Mg2Pb4S5Se (Pmm2, no. 25), neutral antisite Pb on the Mg sublattice (next to 4 S and 2 Se), 24 atoms/cell / DFT-HSE06 / theoretical largest energy gap near the Fermi level: 0.865 eV / theoretical HOMO-LUMO energy gap ΔE_HL: 0.865 eV